HSE06 with spin-orbit coupling run on BiZnCaSrAs [Cmc21] finished: fraction of the CBM spin texture along a single axis (HSE06) = 100 %, HSE06 spin-splitting energy ΔE at the CBM = 77 meV, HSE06+SOC band gap = 0.26 eV, proportion of spin along one axis at the top of the valence band (HSE06 functional) = 100 %, VBM spin splitting (HSE06) = 227 meV, CBM Rashba splitting coefficient calculated with HSE06 = 1.81 eV Å